Calculated properties

| Crystal | Symmetry | Case | Method | Remark | Result |
|---|---|---|---|---|---|
| CoNiSi2 | Pmm2 | (110) surface, 8.6 Å film | DFT-PBEsol | - | average nearest-neighbour interatomic distance 2.287 Å; film thickness (nucleus to nucleus) 6.635 Å; shortest nearest-neighbor distance 2.224 Å |
| InSb | - | thin (110)-oriented layer, roughly 9 Å in thickness, outermost Sb sites occupied by As | DFT-PBE | - | average nearest-neighbour interatomic distance 2.740 Å; thickness between the outermost atoms 7.108 Å; distance from a substituted site to the nearest host atom in the film 2.684 Å |
| Ti₄NbRu₅(101) surface | #83 | slab thickness = 11.2 Å | DFT-PBEsol | - | average nearest-neighbour interatomic distance 2.537 Å; film thickness (nucleus to nucleus) 10.31 Å; shortest nearest-neighbor distance 2.428 Å |
| Hf₃S₄Se₂ | #12 | 2D form, number of layers: 1 | PBE+D3(BJ) | - | average nearest-neighbour interatomic distance 2.561 Å; thickness between the outermost atoms 3.262 Å; a 3.650 Å; lattice parameter b 18.94 Å |
| CdP₄(010) surface | #14 | slab thickness = 10.2 Å | DFT-PBEsol | - | average nearest-neighbour interatomic distance 2.297 Å; film thickness (nucleus to nucleus) 8.890 Å; shortest nearest-neighbor distance 2.165 Å |
| ordered In₀.₅Ga₀.₅Sb₀.₅As₀.₅(112̄0) surface | #160 | slab thickness = 10.8 Å | DFT-PBEsol | - | average nearest-neighbour interatomic distance 2.542 Å; film thickness (nucleus to nucleus) 9.197 Å; shortest nearest-neighbor distance 2.429 Å |
| NiPS₃ | #12 | 2D form, number of layers: 2 | PBE+D3(BJ) | not the ground state | average nearest-neighbour interatomic distance 2.126 Å; thickness between the outermost atoms 9.240 Å; avg. interlayer spacing 6.192 Å |
| Mg₃Lu | - | thin (111)-oriented layer, roughly 10 Å in thickness, outermost Lu sites occupied by Sc | DFT (LDA) | - | average nearest-neighbour interatomic distance 3.059 Å; thickness between the outermost atoms 7.858 Å; distance from a substituted site to the nearest host atom in the film 3.028 Å |